Simulation summary

* non-crystalline In-Zn oxide of metal composition In:Zn = 1:2, O atom (bonded to 1 In and 2 Zn; 3.73 Å from the defect) at interstitial H (charge -1; as a hydroxyl; nearest metals Zn at 2.3 Å, In at 2.4 Å, Zn at 2.5 Å, Zn at 2.6 Å and In at 3.1 Å): r2SCAN (remark: not checked against measurements; a learned potential made the glass; it may ionize in a larger cell; metals trap two of the electrons, and in HSE06 such forms are almost never as stable as charge +1; includes a lasting rearrangement of the glass; without the cell's charged background, about 0.2 eV higher per unit of positive charge; with the core hole its sign may differ) O 1s binding energy shift in the initial-state approximation, relative to the O mean in the pristine film -0.36 eV, O 1s binding energy shift in the initial-state approximation, relative to the same atom without the defect -0.15 eV
* a-InGaZnO (In:Ga:Zn = 1:3:2), O atom (bonded to 2 Ga and 1 Zn; 3.86 Å from the defect) at an O vacancy (charge 0; the missing O was bonded to 2 Ga and 1 Zn; nearest metals Ga at 1.7 Å, Ga at 1.7 Å, Zn at 2.8 Å, Ga at 3.2 Å and Ga at 3.3 Å): r2SCAN (remark: not checked against measurements; a learned potential made the glass; with the core hole its sign may differ) O 1s binding energy shift in the initial-state approximation, relative to the O mean in the pristine film -0.27 eV, O 1s binding energy shift in the initial-state approximation, relative to the same atom without the defect 0.01 eV
* amorphous In-Ga-Zn oxide (In:Ga:Zn = 2:3:1), O atom (bonded to 2 Ga and 2 Zn; to 1 In, 2 Ga and 1 Zn without the defect; 3.40 Å from the defect) at an O vacancy (charge 0; the missing O was bonded to 2 In, 1 Ga and 1 Zn; nearest metals In at 1.9 Å, Ga at 2.2 Å, Zn at 2.4 Å, In at 2.8 Å and Ga at 3.5 Å): r2SCAN (remark: not checked against measurements; a learned potential made the glass; with the core hole its sign may differ) O 1s binding energy shift in the initial-state approximation, relative to the O mean in the pristine film -0.60 eV, O 1s binding energy shift in the initial-state approximation, relative to the same atom without the defect 0.02 eV
* a-InGaZnO (In:Ga:Zn = 1:3:6), O atom (bonded to 1 In, 1 Ga and 1 Zn; 2.88 Å from the defect) at an O vacancy holding two H (charge 0; as two H on metals; the missing O was bonded to 2 Ga and 1 Zn; nearest metals Ga at 1.8 Å, Ga at 1.9 Å, Zn at 2.5 Å, Ga at 2.6 Å and Zn at 3.2 Å): r2SCAN (remark: not checked against measurements; a learned potential made the glass; with the core hole its sign may differ) O 1s binding energy shift in the initial-state approximation, relative to the O mean in the pristine film -0.13 eV, O 1s binding energy shift in the initial-state approximation, relative to the same atom without the defect 0.07 eV
* non-crystalline In-Ga oxide of metal composition In:Ga = 1:5, O atom (bonded to 3 Ga; 2.86 Å from the defect) at an O vacancy holding one H (charge -1; as H on metal; the missing O was bonded to 3 Ga; nearest metals Ga at 1.4 Å, Ga at 1.9 Å, Ga at 2.0 Å, Ga at 3.2 Å and Ga at 3.5 Å): r2SCAN (remark: not checked against measurements; a learned potential made the glass; metals trap two of the electrons, and in HSE06 such forms are almost never as stable as charge +1; without the cell's charged background, about 0.2 eV higher per unit of positive charge; with the core hole its sign may differ) O 1s binding energy shift in the initial-state approximation, relative to the O mean in the pristine film -0.05 eV, O 1s binding energy shift in the initial-state approximation, relative to the same atom without the defect -0.12 eV
* non-crystalline In-Zn oxide of metal composition In:Zn = 1:3, O atom (bonded to 1 In and 3 Zn; 3.45 Å from the defect) at an O vacancy with one H 3.9 Å away (charge -1; as H on metal; the missing O was bonded to 1 In and 3 Zn; the metals nearest to the vacant site are Zn at 1.5 Å, Zn at 1.7 Å, Zn at 1.8 Å, Zn at 2.6 Å and Zn at 2.9 Å): r2SCAN (remark: not checked against measurements; a learned potential made the glass; metals trap two of the electrons, and in HSE06 such forms are almost never as stable as charge +1; without the cell's charged background, about 0.2 eV higher per unit of positive charge; with the core hole its sign may differ) O 1s binding energy shift in the initial-state approximation, relative to the O mean in the pristine film 0.35 eV, O 1s binding energy shift in the initial-state approximation, relative to the same atom without the defect 0.31 eV
* amorphous InGaZnO<sub>4</sub> quenched at 3 K/ps, O atom (bonded to 2 Ga and 1 Zn; 3.82 Å from the defect) at interstitial H (charge +1; as a hydroxyl; nearest metals Ga at 2.4 Å, Zn at 2.5 Å, In at 2.9 Å, Zn at 3.0 Å and Ga at 3.3 Å): r2SCAN (remark: not checked against measurements; a learned potential made the glass; without the cell's charged background, about 0.2 eV higher per unit of positive charge; with the core hole its sign may differ) O 1s binding energy shift in the initial-state approximation, relative to the O mean in the pristine film 0.65 eV, O 1s binding energy shift in the initial-state approximation, relative to the same atom without the defect 0.17 eV
* a-InGaZnO (In:Ga:Zn = 3:1:1), O atom (bonded to 4 Zn; 3.77 Å from the defect) at interstitial H (charge -1; as a hydroxyl; nearest metals In at 2.3 Å, Zn at 2.3 Å, Zn at 2.6 Å, In at 2.7 Å and In at 2.8 Å): r2SCAN (remark: not checked against measurements; a learned potential made the glass; it may ionize in a larger cell; metals trap two of the electrons, and in HSE06 such forms are almost never as stable as charge +1; without the cell's charged background, about 0.2 eV higher per unit of positive charge; with the core hole its sign may differ) O 1s binding energy shift in the initial-state approximation, relative to the O mean in the pristine film 0.69 eV, O 1s binding energy shift in the initial-state approximation, relative to the same atom without the defect 0.32 eV
* a-InGaZnO (In:Ga:Zn = 1:4:1), O atom (bonded to 3 Ga; 2.91 Å from the defect) at an O vacancy holding one H (charge +1; as H on metal; the missing O was bonded to 1 In, 2 Ga and 1 Zn; nearest metals Ga at 1.8 Å, Zn at 2.1 Å, Ga at 2.3 Å, In at 2.4 Å and Ga at 3.5 Å): r2SCAN (remark: not checked against measurements; a learned potential made the glass; without the cell's charged background, about 0.2 eV higher per unit of positive charge; with the core hole its sign may differ) O 1s binding energy shift in the initial-state approximation, relative to the O mean in the pristine film 0.00 eV, O 1s binding energy shift in the initial-state approximation, relative to the same atom without the defect 0.03 eV
* non-crystalline Ga-Zn oxide of metal composition Ga:Zn = 1:5, O atom (bonded to 1 Ga and 3 Zn; 3.76 Å from the defect) at an O vacancy (charge +2; the missing O was bonded to 4 Zn; nearest metals Zn at 2.1 Å, Zn at 2.4 Å, Zn at 2.5 Å, Zn at 2.5 Å and Zn at 3.0 Å): r2SCAN (remark: not checked against measurements; a learned potential made the glass; without the cell's charged background, about 0.2 eV higher per unit of positive charge; with the core hole its sign may differ) O 1s binding energy shift in the initial-state approximation, relative to the O mean in the pristine film 0.11 eV, O 1s binding energy shift in the initial-state approximation, relative to the same atom without the defect -0.35 eV
* amorphous In-Ga oxide (In:Ga = 2:1), O atom (bonded to 1 In and 2 Ga; 2.72 Å from the defect) at interstitial H (charge -1; as H on metal; nearest metals Ga at 1.5 Å, In at 2.5 Å, Ga at 2.6 Å, Ga at 3.1 Å and In at 3.4 Å): r2SCAN (remark: not checked against measurements; a learned potential made the glass; usually not the lowest form at this charge; includes a lasting rearrangement of the glass; without the cell's charged background, about 0.2 eV higher per unit of positive charge; with the core hole its sign may differ) O 1s binding energy shift in the initial-state approximation, relative to the O mean in the pristine film -0.26 eV, O 1s binding energy shift in the initial-state approximation, relative to the same atom without the defect -0.02 eV
* non-crystalline In-Ga oxide of metal composition In:Ga = 1:1, O atom (of a hydroxyl; neighbours In at 2.22 Å (which has 5 O), In at 2.23 Å (5 O), In at 2.23 Å (6 O); H at 1.019 Å; 1.02 Å from the defect) at interstitial H (charge +1; as a hydroxyl; nearest metals Ga at 2.4 Å, In at 2.6 Å, In at 2.6 Å, In at 2.7 Å and In at 2.9 Å): r2SCAN (remark: not checked against measurements; a learned potential made the glass; without the cell's charged background, about 0.2 eV higher per unit of positive charge; with the core hole its sign may differ) O 1s binding energy shift in the initial-state approximation, relative to the O mean in the pristine film 1.06 eV, O 1s binding energy shift in the initial-state approximation, relative to the same atom without the defect 1.50 eV